Calculated properties

r2SCAN gives Ta2Si2C5 (space group P-3m1) a density of 8.07 g cm⁻³, a formation energy with respect to competing phases of 349 meV atom⁻¹, a crystal binding energy relative to isolated atoms of 7.13 eV/atom and an electronic DOS g(E_F) of 0.20 per eV per atom.

r²SCAN+rVV10 gives Rb3CrSe4 (space group Pnma) a density of 3.99 g cm⁻³, a formation energy with respect to competing phases of 53 meV atom⁻¹ and a crystal binding energy relative to isolated atoms of 3.19 eV/atom.

r2SCAN gives Sc2HfTaOs4 (space group R-3m) a density of 15.34 g cm⁻³, a formation energy with respect to competing phases of -9 meV atom⁻¹, a crystal binding energy relative to isolated atoms of 7.49 eV/atom and an electronic DOS g(E_F) of 0.26 per eV per atom.

r2SCAN gives bismuth oxysulfide (space group Pnnm) a density of 8.87 g cm⁻³, a formation energy with respect to competing phases of -29 meV atom⁻¹ and a crystal binding energy relative to isolated atoms of 3.68 eV/atom.

r2SCAN gives yttrium oxyborate (space group Pnma) a density of 4.74 g cm⁻³, a formation energy with respect to competing phases of 96 meV atom⁻¹ and a crystal binding energy relative to isolated atoms of 7.09 eV/atom.

r²SCAN+rVV10 gives BaBPO5 (space group P3221) a density of 4.24 g cm⁻³, a formation energy with respect to competing phases of -26 meV atom⁻¹ and a crystal binding energy relative to isolated atoms of 6.22 eV/atom.

r2SCAN predicts that Ta2Ga3As (space group Amm2) has a density of 11.04 g cm⁻³, a formation energy with respect to competing phases of 107 meV atom⁻¹, a crystal binding energy relative to isolated atoms of 4.81 eV/atom and an electronic DOS g(E_F) of 0.14 per eV per atom.

r²SCAN+rVV10 predicts that NdCuBi2 (space group P4/nmm) has a density of 10.23 g cm⁻³, a formation energy with respect to competing phases of 24 meV atom⁻¹ and an electronic DOS g(E_F) of 0.26 per eV per atom.

r2SCAN predicts that CaMg3Se4 (space group P-3m1) has a density of 4.08 g cm⁻³, a formation energy with respect to competing phases of 51 meV atom⁻¹ and a crystal binding energy relative to isolated atoms of 3.81 eV/atom.

r²SCAN+U gives Ba2CeTcO6 (space group Fm-3m) a density of 6.64 g cm⁻³ and a formation energy with respect to competing phases of -10 meV atom⁻¹.

r2SCAN gives CoMnS2 (space group I-42d) a density of 3.80 g cm⁻³, a formation energy with respect to competing phases of 7 meV atom⁻¹ and a crystal binding energy relative to isolated atoms of 4.27 eV/atom.

r²SCAN+U+rVV10 predicts that ilmenite cadmium titanate (space group R-3) has a density of 5.89 g cm⁻³ and a formation energy with respect to competing phases of -30 meV atom⁻¹. Measurements on it find a density of 5.8 g/cm³ (ilmenite).

r²SCAN+rVV10 predicts that Na2(BH4)Cl (space group I41/a) has a density of 1.69 g cm⁻³, a formation energy with respect to competing phases of -1 meV atom⁻¹ and a crystal binding energy relative to isolated atoms of 3.23 eV/atom.

r²SCAN+rVV10 gives MgTe2O5 (space group Pbcn) a density of 5.21 g cm⁻³, a formation energy with respect to competing phases of 12 meV atom⁻¹ and a crystal binding energy relative to isolated atoms of 4.29 eV/atom.

r2SCAN predicts that Mg5Zn11O(OH)15F15 (space group P1) has a density of 4.09 g cm⁻³, a formation energy with respect to competing phases of 50 meV atom⁻¹ and a crystal binding energy relative to isolated atoms of 3.94 eV/atom.

r²SCAN+rVV10 predicts that SrNb2Se4 (space group Pbcm) has a density of 5.87 g cm⁻³, a formation energy with respect to competing phases of 23 meV atom⁻¹ and a crystal binding energy relative to isolated atoms of 5.14 eV/atom.

PBEsol gives KNa2SbO4 (space group P2/c) a density of 4.20 g cm⁻³ and a formation energy with respect to competing phases of -3 meV atom⁻¹.

r2SCAN predicts that LaSiN2 (space group Cmce) has a density of 5.92 g cm⁻³, a formation energy with respect to competing phases of 259 meV atom⁻¹, a crystal binding energy relative to isolated atoms of 5.79 eV/atom and an electronic DOS g(E_F) of 0.17 per eV per atom.

r²SCAN+rVV10 gives LiCaCuSnS4 (space group I-4) a density of 3.45 g cm⁻³, a formation energy with respect to competing phases of 82 meV atom⁻¹ and a crystal binding energy relative to isolated atoms of 4.07 eV/atom.

r2SCAN predicts that CsPt4CdB2 (space group I-42m) has a density of 10.30 g cm⁻³, a formation energy with respect to competing phases of 98 meV atom⁻¹, a crystal binding energy relative to isolated atoms of 4.92 eV/atom and an electronic DOS g(E_F) of 0.51 per eV per atom.

r²SCAN+rVV10 gives K13Ag2P5 (space group P63/mmc) a density of 2.24 g cm⁻³, a formation energy with respect to competing phases of 3 meV atom⁻¹ and a crystal binding energy relative to isolated atoms of 2.19 eV/atom.

r²SCAN+rVV10 gives hafnium tetrachloride (space group P2/c) a density of 3.97 g cm⁻³, a formation energy with respect to competing phases of -508 meV atom⁻¹ and a crystal binding energy relative to isolated atoms of 4.56 eV/atom. As measured, HfCl4 (P2/c) has a density of 3.9 g/cm³ and a cohesive energy of 4.33 eV per atom (heats of formation).

r2SCAN gives BaY2Pd3 (space group P4/mmm) a density of 7.38 g cm⁻³, a formation energy with respect to competing phases of 41 meV atom⁻¹, a crystal binding energy relative to isolated atoms of 4.53 eV/atom and an electronic DOS g(E_F) of 0.61 per eV per atom.

r2SCAN predicts that W2Si (space group P4/mmm) has a density of 14.91 g cm⁻³, a formation energy with respect to competing phases of -1 meV atom⁻¹ and an electronic DOS g(E_F) of 0.27 per eV per atom.